Simulation summary

tetragonal Cd1 Mg1 Te4 Zn2 in I4̄, tetragonal, temperature: 900, bands: hse06, carriers: electrons, doping: 19; r²SCAN's bands fitted to HSE06's (with spin-orbit coupling); input bandgap (HSE06+SOC): 2.04 eV
trigonal La1 O6 Rh1 Te1 in P3̄1c, trigonal; r²SCAN's bands fitted to HSE06's (with spin-orbit coupling); input bandgap (HSE06+SOC): 4.09 eV
Ag2CdSiSe4 in I-42m; r²SCAN's bands fitted to HSE06's (with spin-orbit coupling); input bandgap (HSE06+SOC): 1.37 eV
tetragonal Al2 Be1 S4 in I4̄, tetragonal, temperature: 600, bands: hse06, carriers: holes, doping: 19; r²SCAN's bands fitted to HSE06's (with spin-orbit coupling); input bandgap (HSE06+SOC): 3.93 eV
tetragonal Ag2 S4 Sn1 Zn1 in I4̄2m, tetragonal; r²SCAN's bands fitted to HSE06's (with spin-orbit coupling); input bandgap (HSE06+SOC): 1.33 eV
rhombohedral Ca3 Se4 Sn1 in R3̄m, rhombohedral, temperature: 600, bands: hse06, carriers: holes, doping: 19; r²SCAN's bands fitted to HSE06's (with spin-orbit coupling); input bandgap (HSE06+SOC): 2.00 eV
orthorhombic Br1 La1 O2 Sr1 in Cmcm, orthorhombic; r²SCAN's bands fitted to HSE06's (with spin-orbit coupling); input bandgap (HSE06+SOC): 4.26 eV
hexagonal Hg1 P2 in P6₃/mmc, hexagonal, temperature: 600, bands: hse06, carriers: holes, doping: 21; r²SCAN's bands fitted to HSE06's (with spin-orbit coupling); input bandgap (HSE06+SOC): 0.35 eV
tetragonal Be1 Hg1 Se2 in I4̄2d, tetragonal; r²SCAN's bands fitted to HSE06's (with spin-orbit coupling); input bandgap (HSE06+SOC): 1.76 eV
rhombohedral In6 Mo1 O12 in R3̄, rhombohedral; r²SCAN's bands fitted to HSE06's (with spin-orbit coupling); input bandgap (HSE06+SOC): 3.74 eV
hexagonal antiperovskite Ba₃SbN; r²SCAN's bands fitted to HSE06's (with spin-orbit coupling); input bandgap (HSE06+SOC): 1.30 eV
wurtzite LaN; r²SCAN's bands fitted to HSE06's (with spin-orbit coupling); input bandgap (HSE06+SOC): 2.16 eV